DFT results

- ordered MnS₀.₅Te₀.₂₅Se₀.₂₅ in P6̄m2: MACE-MPA-0 (machine-learned potential) (remark: not the ground state) shear modulus (VRH average) 22.89 GPa, E_VRH 56.82 GPa, elastic stiffness constant C11 63.12 GPa, elastic stiffness constant C12 23.51 GPa, elastic stiffness constant C13 19.93 GPa, elastic stiffness constant C33 77.15 GPa
- AgCuSnBi in Pmm2: PET-OMat-S (machine-learned potential) shear modulus (VRH average) 12.60 GPa, E_VRH 35.34 GPa, VRH Poisson's ratio 0.402, speed of sound (longitudinal, polycrystalline) 2.930 km s⁻¹, transverse wave speed cT in a polycrystalline solid 1.184 km s⁻¹, Debye temperature (elastic) 140.3 K
- Th5Sn3 in P63/mcm: DFT (PBEsol) shear modulus (VRH average) 36.66 GPa, E_VRH 94.91 GPa, elastic stiffness constant C11 142.9 GPa, elastic stiffness constant C12 71.77 GPa, elastic stiffness constant C13 35.16 GPa, elastic stiffness constant C33 130.0 GPa
- Si₄Ge₅C in R3m: GFN1-xTB (tight binding) shear modulus (VRH average) 27.06 GPa, E_VRH 74.03 GPa, elastic stiffness constant C11 126.3 GPa, elastic stiffness constant C12 91.54 GPa, elastic stiffness constant C13 61.13 GPa, elastic stiffness constant C33 162.4 GPa
- ordered HgSe₀.₅Te₀.₅ in R3m: MACE-MPA-0 (machine-learned potential) shear modulus (VRH average) 13.94 GPa, E_VRH 37.26 GPa, elastic stiffness constant C11 62.31 GPa, elastic stiffness constant C12 28.84 GPa, elastic stiffness constant C13 23.84 GPa, elastic stiffness constant C33 64.72 GPa
- YCd4BiO4 in P4/mmm: DFT (r2SCAN) shear modulus (VRH average) 28.13 GPa, E_VRH 75.72 GPa, elastic stiffness constant C11 125.1 GPa, elastic stiffness constant C12 86.69 GPa, elastic stiffness constant C13 54.24 GPa, elastic stiffness constant C33 108.2 GPa
- HfNi3Si3Ge in Pm: PET-OMat-S (machine-learned potential) shear modulus (VRH average) 48.69 GPa, E_VRH 130.9 GPa
- ordered Hg₀.₂Zn₀.₈Se₀.₆Te₀.₄ in R3m: Stillinger-Weber (force field) shear modulus (VRH average) 25.38 GPa, E_VRH 67.66 GPa, elastic stiffness constant C11 115.0 GPa, elastic stiffness constant C12 55.74 GPa, elastic stiffness constant C13 44.60 GPa, elastic stiffness constant C33 94.37 GPa
- TaSi₂C₃ in P3m1: MACE-MPA-0 (machine-learned potential) shear modulus (VRH average) 77.42 GPa, E_VRH 203.2 GPa, elastic stiffness constant C11 321.3 GPa, elastic stiffness constant C12 118.0 GPa, elastic stiffness constant C13 116.6 GPa, elastic stiffness constant C33 282.4 GPa
- GaInAsBi in R3m: DFT (PBE) (remark: doubtful) shear modulus (VRH average) 20.61 GPa, E_VRH 53.16 GPa, elastic stiffness constant C11 72.52 GPa, elastic stiffness constant C12 29.89 GPa, elastic stiffness constant C13 23.52 GPa, elastic stiffness constant C33 80.02 GPa
- Ba₂BiTaS₆ in Fm3̄m, P = 4 GPa: MACE-MPA-0 (machine-learned potential) shear modulus (VRH average) 23.13 GPa, E_VRH 62.08 GPa, elastic stiffness constant C11 130.4 GPa, elastic stiffness constant C12 33.08 GPa, elastic stiffness constant C44 13.34 GPa
- YInO₃ (yttrium indium oxide) in R32: MACE-MPA-0 (machine-learned potential) shear modulus (VRH average) 55.31 GPa, E_VRH 147.1 GPa, elastic stiffness constant C11 239.9 GPa, elastic stiffness constant C12 125.7 GPa, elastic stiffness constant C13 102.1 GPa, elastic stiffness constant C33 180.8 GPa
- ordered In₀.₄Ga₀.₆P in R3m: GFN1-xTB (tight binding) shear modulus (VRH average) 32.90 GPa, E_VRH 85.45 GPa, elastic stiffness constant C11 116.5 GPa, elastic stiffness constant C12 46.96 GPa, elastic stiffness constant C13 42.92 GPa, elastic stiffness constant C33 139.2 GPa
- InGaNSb in Pmm2: MACE-MPA-0 (machine-learned potential) (remark: doubtful: it relaxed to a cell whose proportions differ from the given one's by over 8%) shear modulus (VRH average) 13.36 GPa, E_VRH 37.20 GPa, VRH Poisson's ratio 0.392, speed of sound (longitudinal, polycrystalline) 3.486 km s⁻¹, transverse wave speed cT in a polycrystalline solid 1.470 km s⁻¹, Debye temperature (elastic) 178.0 K
- GaP (gallium phosphide): DFT (PBE) shear modulus (VRH average) 51.20 GPa, E_VRH 125.6 GPa, elastic stiffness constant C11 125.0 GPa, elastic stiffness constant C12 52.34 GPa, elastic stiffness constant C44 64.43 GPa [experiment: shear modulus 58 GPa (zincblende, isotropic polycrystal average), Young's modulus 142 GPa, C11 143.9 GPa (zinc blende), C12 62.5 GPa (cubic, single crystal), C44 71.6 GPa (cubic, single crystal, 298 K)]
- 4H-Ge in P63/mmc: Tersoff (force field) shear modulus (VRH average) 58.07 GPa, E_VRH 138.8 GPa, elastic stiffness constant C11 156.7 GPa, elastic stiffness constant C12 39.43 GPa, elastic stiffness constant C13 31.25 GPa, elastic stiffness constant C33 164.9 GPa [experiment: Ge (Fd-3m): shear modulus 54.8 GPa, Young's modulus 130 GPa]
- Sc₅Nb in Pmm2: PET-OMAD-S (machine-learned potential) shear modulus (VRH average) 32.05 GPa, E_VRH 82.38 GPa
- FePtNi₂ in R3̄m: SevenNet-l3i5 (machine-learned potential) shear modulus (VRH average) 74.10 GPa, E_VRH 196.2 GPa, elastic stiffness constant C11 302.3 GPa, elastic stiffness constant C12 156.2 GPa, elastic stiffness constant C13 107.2 GPa, elastic stiffness constant C33 325.7 GPa
- AgInCl₄ in C2/m: PET-OMAD-S+D3(BJ) (machine-learned potential) shear modulus (VRH average) 10.63 GPa, E_VRH 27.68 GPa, VRH Poisson's ratio 0.301
- SnPtS4 in C2/m: PBE+D3(BJ) shear modulus (VRH average) 26.83 GPa, E_VRH 66.32 GPa, VRH Poisson's ratio 0.236
- HfCd2 in P63/mmc: SevenNet-l3i5 (machine-learned potential) shear modulus (VRH average) 20.08 GPa, E_VRH 56.03 GPa, elastic stiffness constant C11 119.0 GPa, elastic stiffness constant C12 68.30 GPa, elastic stiffness constant C13 74.10 GPa, elastic stiffness constant C33 130.5 GPa
- SrAl₂Te₄ in I422: rev-vdW-DF2 shear modulus (VRH average) 17.38 GPa, E_VRH 43.36 GPa, elastic stiffness constant C11 39.28 GPa, elastic stiffness constant C12 22.40 GPa, elastic stiffness constant C13 16.02 GPa
- PFeNi₂O₆ in R3: MACE-MPA-0 (machine-learned potential) shear modulus (VRH average) 98.96 GPa, E_VRH 256.6 GPa, elastic stiffness constant C11 367.1 GPa, elastic stiffness constant C12 147.0 GPa, elastic stiffness constant C13 133.6 GPa, elastic stiffness constant C33 334.1 GPa
- La2Ti3AuSi4 in P-4m2: SevenNet-0 (machine-learned potential) shear modulus (VRH average) 34.98 GPa, E_VRH 94.67 GPa, elastic stiffness constant C11 132.9 GPa, elastic stiffness constant C12 88.61 GPa, elastic stiffness constant C13 89.83 GPa, elastic stiffness constant C33 173.6 GPa
- ordered Sn₀.₅Si₀.₅O₂ in F4̄3m: MACE-MPA-0+D3(BJ) (machine-learned potential) shear modulus (VRH average) 24.68 GPa, E_VRH 68.57 GPa, elastic stiffness constant C11 118.5 GPa, elastic stiffness constant C12 95.21 GPa, elastic stiffness constant C44 40.61 GPa, VRH Poisson's ratio 0.389
- La2PbZrO6 in R-3: SevenNet-l3i5 (machine-learned potential) shear modulus (VRH average) 37.96 GPa, E_VRH 99.42 GPa, elastic stiffness constant C11 175.4 GPa, elastic stiffness constant C12 96.80 GPa, elastic stiffness constant C13 41.81 GPa, elastic stiffness constant C33 113.3 GPa
- Ga₃As₂Sb in I4̄m2: PBE+D3 shear modulus (VRH average) 35.78 GPa, E_VRH 88.98 GPa, elastic stiffness constant C11 110.8 GPa, elastic stiffness constant C12 21.05 GPa, elastic stiffness constant C13 41.31 GPa, elastic stiffness constant C33 91.32 GPa
- ordered Cd₀.₂₅Hg₀.₇₅S₀.₇₅Se₀.₂₅ in Amm2: DFT (PBE) shear modulus (VRH average) 15.47 GPa, E_VRH 41.96 GPa, VRH Poisson's ratio 0.356, speed of sound (longitudinal, polycrystalline) 3.216 km s⁻¹, transverse wave speed cT in a polycrystalline solid 1.520 km s⁻¹, Debye temperature (elastic) 168.6 K
- Au₃CuSn₄ in P3̄m1: PET-OMat-S (machine-learned potential) shear modulus (VRH average) 22.98 GPa, E_VRH 62.27 GPa, elastic stiffness constant C11 93.74 GPa, elastic stiffness constant C12 58.50 GPa, elastic stiffness constant C13 53.23 GPa, elastic stiffness constant C33 129.3 GPa
- IrCu in R3̄m: SevenNet-l3i5 (machine-learned potential) shear modulus (VRH average) 74.77 GPa, E_VRH 203.5 GPa, relative total energy (C2/m phase taken as zero) -298.4 meV/atom, VRH Poisson's ratio 0.361, speed of sound (longitudinal, polycrystalline) 4.697 km s⁻¹, transverse wave speed cT in a polycrystalline solid 2.190 km s⁻¹
- antiperovskite Sr₃SnO: MACE-MPA-0 (machine-learned potential) shear modulus (VRH average) 36.87 GPa, E_VRH 87.46 GPa, elastic stiffness constant C11 87.53 GPa, elastic stiffness constant C12 25.88 GPa, elastic stiffness constant C44 41.56 GPa, VRH Poisson's ratio 0.186
- h-tungsten(VI) oxide in P6/mmm: DFT (r2SCAN) shear modulus (VRH average) 121.2 GPa, E_VRH 300.9 GPa, elastic stiffness constant C11 403.1 GPa, elastic stiffness constant C12 96.83 GPa, elastic stiffness constant C13 36.71 GPa